According to DFT (PBE), HgIn2Te4 in I-42m has a heat of formation of -0.3 eV per atom.
At the rev-vdW-DF2 level, Ir2S3 in Pbcn shows a heat of formation of -0.4 eV per atom. Measurements on it find a formation enthalpy of -234 kJ/mol.
According to r2SCAN+D3, matlockite-type lead fluorobromide has a heat of formation of -1.9 eV per atom.
According to LAK, mullite-type PbAlO(BO3) has a heat of formation of -2.5 eV per atom.
At the BEEF-vdW level, GdIn3 in #221 shows a heat of formation of -0.4 eV per atom.
At the r2SCAN0 level, chromium aluminum carbide MAX phase in #194 shows a heat of formation of 0.1 eV per atom.
According to r2SCAN+rVV10, O'3-sodium nickel oxide has a heat of formation of -1.4 eV per atom.
According to DFT-LDA, IrO2 (iridium oxide) in #136 has a heat of formation of -1.2 eV per atom. When it is measured, the formation enthalpy is -249.4 kJ/mol.
According to revTPSS, Mn2ZnAs2 in P-3m1 has a heat of formation of -0.1 eV per atom.
At the HSEsol level, IrAs3 in Im-3 shows a heat of formation of -0.6 eV per atom.
At the B3LYP level, enargite-type copper thiophosphate shows a heat of formation of -0.4 eV per atom.
According to MS2, orthorhombic PdSe2 in Pbca has a heat of formation of -0.3 eV per atom.